Computed values

LDA on r2SCAN+rVV10 geometries run on 4-cation-layer free-standing (001) slab of α-PbO₂-structured TiO₂ (Pbcn), indexed on a 4.5 × 5.5 × 4.9 Å cell, bare (remark: not checked against measurements; these methods wrongly put other TiO2 phases below rutile) finished: energy relative to the bulk rutile (P42/mnm) phase = 520.7 meV per cation, energy of the crystal that it was cut from relative to the bulk rutile (P42/mnm) phase = -28.2 meV per cation